First-principles data

RuCuAl₂ (Cmme), +1.2% uniaxial strain parallel to [100]
functional: GGA-PBEsol
volume: 13.2 Å³/atom

RuPtNi₂Al₄ (R3̄m)
functional: GGA-PBE
volume: 13.2 Å³/atom